{"compound": "CaAgPO₄", "space_group": "#82", "method": "MACE-MPA-0 (machine-learned potential)", "lowest optical phonon at the zone centre (negative if imaginary) [cm⁻¹]": 57.41}
{"compound": "KTlCu₂BrCl₃", "space_group": "#1", "method": "PBEsol", "bulk modulus [GPa]": 13}
{"compound": "TiRhCuGa", "space_group": "#216", "method": "HSE06", "density of states within about 0.2 eV of the Fermi level [states/eV per atom]": 0.610, "mean Fermi velocity [10⁵ m/s]": 3.857}
{"compound": "Cs₂RbAsF₆", "space_group": "#225", "method": "HSE06+BSE", "binding energy of the lowest direct exciton [eV]": 1.433, "energy of the lowest bright exciton [eV]": 4.386, "refractive index at 589 nm with excitons": 1.666}
{"compound": "OsOI₂", "space_group": "#71", "method": "rVV10", "remark": "without LO-TO splitting", "highest zone-center phonon frequency [cm-1]": 737}
{"compound": "Ca2PdAu", "space_group": "Fm-3m", "method": "r²SCAN", "lattice constant a [Å]": 7.117, "density [g/cm³]": 7.068, "mean distance to the nearest neighbour [Å]": 3.082}
{"compound": "Y₂Ir₂Cu", "space_group": "#71", "method": "PET-OMat-S (machine-learned potential)", "remark": "without LO-TO splitting", "highest zone-center phonon frequency [cm-1]": 210}
{"compound": "NbMo", "space_group": "#221", "method": "RPA@r2SCAN", "formation energy [eV/atom]": -0.1}